DFT results

* vysotskite (PdS) (P42/m), electrons: HSE06+SOC peak relaxation-time-normalized power factor at 300 K 2.9 ×10¹⁰ W/(m K² s), peak relaxation-time-normalized power factor at 600 K 7.9 ×10¹⁰ W/(m K² s), peak relaxation-time-normalized power factor at 900 K 19 ×10¹⁰ W/(m K² s)
* KAuCl4 (potassium gold chloride) (P21/c, monoclinic), holes in the valence band: r2SCAN+SOC (remark: The undoped crystal's own electrons and holes change the coefficient by 10 μV/K or more up to 10¹⁸ per cm³ at 900 K, and the second set's often at heavier doping and lower temperature too. Those values hang on the gap, and on giving electrons and holes the same relaxation time. r2SCAN usually makes a gap too narrow. HSE06 gives these bands a gap of 2.59 eV; The holes are so heavy that they may hop rather than move in bands, which the calculation assumes) peak relaxation-time-normalized power factor at 300 K 4.8 ×10¹⁰ W/(m K² s), peak relaxation-time-normalized power factor at 600 K 5.5 ×10¹⁰ W/(m K² s), peak relaxation-time-normalized power factor at 900 K 6.2 ×10¹⁰ W/(m K² s)
* CaGa2Se2S2 (Cccm), electrons: HSE06+SOC largest ratio of power factor to scattering time at 300 K with a thermopower of at least 100 μV/K in magnitude 9.5 ×10¹⁰ W/(m K² s)
* Ba2OBr2 (Ibam, orthorhombic), conduction electrons: HSE06+SOC largest ratio of power factor to scattering time at 300 K with a thermopower of at least 100 μV/K in magnitude 3.3 ×10¹⁰ W/(m K² s), largest ratio of power factor to scattering time at 600 K with a thermopower of at least 100 μV/K in magnitude 12 ×10¹⁰ W/(m K² s)
* CdBeS2 (cadmium beryllium sulfide) (Pmc21, orthorhombic), conduction electrons: HSE06+SOC peak relaxation-time-normalized power factor at 300 K 2.1 ×10¹⁰ W/(m K² s), peak relaxation-time-normalized power factor at 600 K 5.6 ×10¹⁰ W/(m K² s), peak relaxation-time-normalized power factor at 900 K 9.8 ×10¹⁰ W/(m K² s)
* ZnGa2Te3Se (P1, triclinic), holes in the valence band: r2SCAN+SOC largest ratio of power factor to scattering time at 300 K with a thermopower of at least 100 μV/K in magnitude 4.7 ×10¹⁰ W/(m K² s), largest ratio of power factor to scattering time at 600 K with a thermopower of at least 100 μV/K in magnitude 22 ×10¹⁰ W/(m K² s)
* C14H18CdO12S2 (P-1), holes: r2SCAN+SOC (remark: The holes are so heavy that they may hop rather than move in bands, which the calculation assumes) peak relaxation-time-normalized power factor at 300 K 4.5 ×10¹⁰ W/(m K² s), peak relaxation-time-normalized power factor at 600 K 5.4 ×10¹⁰ W/(m K² s), peak relaxation-time-normalized power factor at 900 K 4.6 ×10¹⁰ W/(m K² s)
* Cd4OS3 (Pmn21, orthorhombic), holes in the valence band: HSE06+SOC largest ratio of power factor to scattering time at 300 K with a thermopower of at least 100 μV/K in magnitude 10 ×10¹⁰ W/(m K² s)
* Sc2MoO6 (scandium molybdenum oxide) (P42/mnm, tetragonal), conduction electrons: HSE06+SOC peak relaxation-time-normalized power factor at 300 K 9.7 ×10¹⁰ W/(m K² s), peak relaxation-time-normalized power factor at 600 K 19 ×10¹⁰ W/(m K² s), peak relaxation-time-normalized power factor at 900 K 23 ×10¹⁰ W/(m K² s)
* WMoS4 (tungsten molybdenum sulfide) (Amm2, orthorhombic), holes in the valence band: HSE06+SOC largest ratio of power factor to scattering time at 300 K with a thermopower of at least 100 μV/K in magnitude 3.6 ×10¹⁰ W/(m K² s), largest ratio of power factor to scattering time at 600 K with a thermopower of at least 100 μV/K in magnitude 10 ×10¹⁰ W/(m K² s), largest ratio of power factor to scattering time at 900 K with a thermopower of at least 100 μV/K in magnitude 24 ×10¹⁰ W/(m K² s)
* Ag3NSeO3 (R3c, rhombohedral), holes in the valence band: HSE06+SOC peak relaxation-time-normalized power factor at 300 K 19 ×10¹⁰ W/(m K² s), peak relaxation-time-normalized power factor at 600 K 27 ×10¹⁰ W/(m K² s), peak relaxation-time-normalized power factor at 900 K 29 ×10¹⁰ W/(m K² s)
* Ca2BiIrO8 (Cmmm), holes: HSE06+SOC peak relaxation-time-normalized power factor at 300 K 15 ×10¹⁰ W/(m K² s), peak relaxation-time-normalized power factor at 600 K 30 ×10¹⁰ W/(m K² s), peak relaxation-time-normalized power factor at 900 K 38 ×10¹⁰ W/(m K² s)